Calculated properties

Formula  Space group  System  Functional  DOS near EF (about ±0.2 eV) [states/eV per atom]
SrAg6As2  P4/mmm, No. 123  at 12 gigapascals  r²SCAN  0.324